Compound; Space group; System; Theory; Remark; Result
Na2Sc2Si3O10; No. 2; -; r²SCAN; -; net magnetic moment 0.0 μB per atom
CePa2; P6/mmm; -; PBE; -; volume 25 Å³ per atom
K3MoO4(OH); No. 9; -; HSE06; -; calculated least direct gap 4.92 eV
Sr2Au3TaO6; No. 182; -; r²SCAN; -; "density 8.51 g/cm³; energy above competing phases 108 meV/atom; cohesive energy 5.29 eV/atom"
LiMgPd; No. 99; -; r²SCAN; -; net magnetic moment 0.0 μB per atom
Ni5Al3Si7; No. 65; -; r²SCAN; -; volume 13 Å³ per atom
HfCd; No. 129; (001) surface; r²SCAN; -; surface energy 1.0 J/m²
Cs2CaF4; No. 139; -; r2SCAN+rVV10; -; volume 21 Å³ per atom
Rh2In2Sn; No. 164; (0001) surface; RPBE; -; "adsorption energy of C by RPBE 3.98 eV; adsorption energy of CH3 by RPBE 0.97 eV; adsorption energy of C less that of CH3 by RPBE 3.02 eV"
La2Ti2Ge2H3; No. 139; (001) surface, another cut; r2SCAN+rVV10; -; surface energy 1.6 J/m²
Cu2O with 10^15.1 nitrogen dopant atoms per cubic centimetre, synthesized at 700 °C with the anion share set to 1; -; -; VASP (PBEsol); -; acceptor level 0.145 eV
arsenic-doped ZnTe containing 1 mol% CdTe, with a dopant concentration of 10^17.5 cm⁻³, grown at 950 °C and anion share 0.5; -; -; our DFT code (r2SCAN); -; "log10 of the holes per cm³ 18.45; supersaturation -1.04 eV"
CsLaBe4N4; No. 127; (001) surface, another cut; r2SCAN+rVV10; may be polar; surface energy 1.0 J/m²
YSb2O4Cl; No. 123; -; HSE06; -; calculated band gap 1.7 eV
Na3Y8Ir9; No. 123; -; r2SCAN+rVV10; -; calculated band gap 0.0 eV
(⅓ ML Br + ⅓ ML Cl + ⅓ ML F)/Si(111) at strain ε = +1%; -; -; VASP (PBE); -; "grafting energy -0.691 eV per site; ionisation potential 5.76 eV; electron affinity 5.25 eV"
Σ3(111) grain boundary in iron decorated with carbon and tungsten; -; -; VASP (PBEsol); -; "segregation energy -0.920 eV per solute; embrittling potency -0.537 eV per solute; boundary expansion 0.851 Å"
cesium hexafluorohafnate; No. 164; element: F, temperature: 800, vacancies: 0; PET-MAD, by classical dynamics; an upper limit; "log10 of F's tracer diffusion coefficient (or its upper limit) at 800 K in the perfect crystal, in dynamics under a universal potential -8.32 cm²/s; log10 of F's ionic conductivity (or its upper limit) at 800 K in the perfect crystal, in dynamics under a universal potential -3.47 S/cm"
AcGaO3; R-3c; neutral O vacancy, O-rich; r²SCAN; -; formation energy 5.7 eV
TlPd2Te3; No. 166; -; r2SCAN+rVV10; -; volume 28 Å³ per atom
Rh on Rh(100), at 600 K and 0.65 ML/s; -; -; VASP (PBE); -; "terrace barrier 0.800 eV; descent barrier 1.03 eV; log10 of the islands per cm² 12.46; seed left bare at 1 ML 29.3 %; atoms swapped into the seed 0.0 %"
GaN with 32% AlN, doped with 10^16.35 cm⁻³ Zn, grown at 800 °C with anion share 0.9 and 10^−6 bar of hydrogen; -; -; VASP (PBEsol with hybrid band edges); hydrogen from H2 or its compound with the anion, whichever gives it the lower chemical potential; acceptor level 1.02 eV
ψ-Au3In2; -; (0001) surface; r2SCAN+rVV10; -; surface energy 0.9 J/m²
SrCa2SnO; No. 123; -; r²SCAN; -; volume 24 Å³ per atom